DFT results

Formula & System & Method & Result \\
\hline
H-Si(110) surface with each top Si atom singly terminated & etch step (*Si)(*SiH)SiF2 + HCl(g) → (*SiH)SiClF2 + *SiH (HCl breaking the Si-Si back bond; once the site has reacted with 1 HF), simulation cell of 1.25 nm² & r²SCAN+rVV10 & equilibrium length of the product's new Si-Cl bond 2.04 Å; equilibrium length of the product's new Si-H bond 1.49 Å \\
α-cristobalite SiO₂(101) slab terminated by 4.9 single Si–OH groups per nm² of surface & etch step (*O)3SiF + HCl(g) + H2O(g) → (*O)2SiClF + *OH + H2O(g) (HCl breaking the Si-O back bond, with H2O as the proton's relay), simulation cell of 1.63 nm² & r²SCAN+rVV10 & equilibrium length of the product's new Si-Cl bond 2.03 Å; equilibrium length of the product's new O-H bond 0.96 Å \\